Calculations on CsKLi2Cd2O4 (space group Cm) with vdW-DF-C09 yield a CsLiCdO<sub>2</sub>–KLiCdO<sub>2</sub> mixing energy (C2/m endmembers as reference) of 10.85 meV/atom.